intermetallic Fe₂PtNi [No. 47] by EAM (force field) -> bulk modulus 167 GPa
Li₃PS₂Se₂ (110) [No. 42], 5.8 Å film by HSE06@PBE (remark: doubtful: the step to a band edge, which was taken from another method's bands, may not hold here) -> calculated bandgap 3.28 eV
intermetallic Nb₂WMo₂ [No. 12] by DFT-LDA -> density of electronic states g(E) within roughly 0.2 eV on either side of the Fermi level 0.521 states/eV per atom
tetragonal BaO2 [I4/mmm], (001) surface, 6.8 Å film by DFT (PBEsol) -> EA 2.12 eV
SnGe4Si [P3m1], neutral Ge-on-Si antisite, 24-atom cell, from the pure elements by DFT (PBE) (remark: doubtful: it includes the strain energy of another functional's geometry) -> formation energy -0.05 eV
NiSe (nickel selenide) [No. 129], freestanding sheet, 3 layers by PBE+D3(BJ) -> density of electronic states g(E) within roughly 0.2 eV on either side of the Fermi level 1.253 states/eV per atom
ZnSe (zinc selenide), (101̄0) slab, about 10 Å thick, with Te for the outermost Se by GLLB-SC -> calculated minimum direct band gap 2.089 eV
HfTi2VO8 [P-1] by DFT (PBEsol) -> heat of formation -2.99 eV per atom
GeSi₂N₄ [No. 160] by r2SCAN meta-GGA -> lattice parameter along the a axis 5.573 Å, lattice constant c 13.72 Å
Mo (001) [No. 229], 7.9 Å film by DFT (PBE) -> mean distance to the closest neighbouring atom 2.662 Å, z_max − z_min of the slab's atomic positions 6.024 Å, smallest interatomic separation 2.638 Å
IrCu [R-3m], neutral B interstitial, 32-atom cell, Cu-rich by r2SCAN meta-GGA -> formation energy -0.03 eV
ReSTe (001) [No. 216], 5.0 Å film by DFT (PBE) (remark: doubtful: it includes the strain energy of another functional's geometry) -> γ_surf 0.47 J/m^2